{"formula": "a free-standing (100) film of 8 cation layers cut from tetragonal (P42/nmc) Hf0.5Zr0.5O2", "case": "indexed on a 3.6 × 3.6 × 5.2 Å cell, Hf and Zr in alternate planes, bare", "xc": "r2SCAN+rVV10", "remark": "not checked against measurements; the film left that phase as it relaxed, and what it became depends on the search", "mean cation Bader charge QB in cation layer 1 from the surface, averaged over the upper and lower faces [e]": 2.61, "mean cation Bader charge QB in cation layer 2 from the surface, averaged over the upper and lower faces [e]": 2.64, "mean cation Bader charge QB in cation layer 3 from the surface, averaged over the upper and lower faces [e]": 2.65, "mean cation Bader charge QB in cation layer 4 from the surface, averaged over the upper and lower faces [e]": 2.66}
{"formula": "free-standing (001) slab of polar orthorhombic (Pca21) ZrO2 with 6 cation layers", "case": "c is the polar axis, 1 O per 27 Å² exchanged for F on each surface (2 F per O), faces assigned from the as-cleaved polarization", "xc": "r2SCAN+rVV10", "remark": "not checked against measurements; the film left that phase as it relaxed, and what it became depends on the search", "average Bader charge on the cations of cation plane 1, counting from the surface with positive polarization charge [e]": 2.69, "average Bader charge on the cations of cation plane 2, counting from the surface with positive polarization charge [e]": 2.67, "average Bader charge on the cations of cation plane 3, counting from the surface with positive polarization charge [e]": 2.67, "average Bader charge on the cations of cation plane 4, counting from the surface with positive polarization charge [e]": 2.67, "average Bader charge on the cations of cation plane 5, counting from the surface with positive polarization charge [e]": 2.67, "average Bader charge on the cations of cation plane 6, counting from the surface with positive polarization charge [e]": 2.69}
{"formula": "free-standing (011) slab of polar orthorhombic (Pca21) HfO2 with 8 cation layers", "case": "polar c axis, 1 O adsorbed as peroxide per 37 Å² cell on each surface", "xc": "r2SCAN+rVV10", "remark": "not checked against measurements; it may have no barrier to the lower form; only metastable", "average Bader charge on the cations of cation plane 1, counting from the surface with positive polarization charge [e]": 2.60, "average Bader charge on the cations of cation plane 2, counting from the surface with positive polarization charge [e]": 2.66, "average Bader charge on the cations of cation plane 3, counting from the surface with positive polarization charge [e]": 2.65, "average Bader charge on the cations of cation plane 4, counting from the surface with positive polarization charge [e]": 2.66, "average Bader charge on the cations of cation plane 5, counting from the surface with positive polarization charge [e]": 2.66, "average Bader charge on the cations of cation plane 6, counting from the surface with positive polarization charge [e]": 2.67}